Calculated properties

| Compound | Symmetry | Theory | Bulk modulus [GPa] |
|---|---|---|---|
| Ca3Si2As4 | No. 14 | r2SCAN | 54 |